{"formula": "Cs₂Se₃S₂", "sg": "Cmc2₁", "xc": "r2SCAN meta-GGA", "calculated smallest valence-to-conduction band separation at the same k-point [eV]": 1.45}
{"formula": "LiZnSi2P", "sg": "R3m", "xc": "HSE06 hybrid DFT", "calculated smallest valence-to-conduction band separation at the same k-point [eV]": 1.74}
{"formula": "NaAsF₄", "sg": "C2", "xc": "GGA-PBEsol", "calculated smallest valence-to-conduction band separation at the same k-point [eV]": 4.61}
{"formula": "TmPtOS₂Cl", "sg": "P-3m1", "xc": "HSE06 hybrid DFT", "remark": "4f levels left out", "calculated smallest valence-to-conduction band separation at the same k-point [eV]": 1.82}